Computed values

Nb3Mo3PtAl in Pmm2, -3% uniaxial strain along [100], other dimensions held
functional: PBEsol
mean NN distance: 2.544 Å
shortest Mo nearest-neighbour distance: 2.421 Å
longest Mo bond length in the first coordination shell: 3.091 Å